Crystal, Space group, System, Theory, Remark, E_surf [J m-2]
(100) Sn2PbTe3 surface, Immm, d_slab = 6.7 Å, PET-MAD-S 1.6 (machine-learned potential), -, 0.50
(110) ZnAgSc4 surface, P4/mmm, d_slab = 6.9 Å, r2SCAN+rVV10, -, 1.32
(010) Cu5Ag surface, Amm2, d_slab = 5.3 Å, r2SCAN+D3(BJ), doubtful: it includes the strain energy of another functional's geometry, 1.98
SrBiAs, Cmcm, "(001) surface, 10.8 Å film", r2SCAN+D3(BJ)+SOC, doubtful: it includes the strain energy of another functional's geometry, 0.56
(110) SnPo surface, F-43m, d_slab = 7.6 Å, PET-MAD-S 1.6 (machine-learned potential), -, 0.14
(100) Fr2AsOF5 surface, I4mm, d_slab = 12.7 Å, SCAN, doubtful: it includes the strain energy of another functional's geometry, 0.15
Ba3Pb5, Cmcm, "(110) surface, 14.0 Å film", PBEsol, -, 0.48
(010) Zn2ZrSc surface, Cmcm, d_slab = 9.3 Å, r2SCAN, -, 1.61
(11-20) ordered Hf2CSi0.5Ge0.5 surface, P-6m2, d_slab = 6.5 Å, MACE-MPA-0 (machine-learned potential), -, 1.93
(110) Pd2ScY surface, P4/mmm, d_slab = 7.1 Å, PET-MAD-S 1.6 (machine-learned potential), -, 1.14
Y3Au2Zn, P4/mmm, "(110) surface, 12.6 Å film", HSEsol, doubtful: it includes the strain energy of another functional's geometry, 1.17
CaCuIn2, Cmcm, "(010) surface, 16.0 Å film", HSE06, doubtful: it includes the strain energy of another functional's geometry, 0.63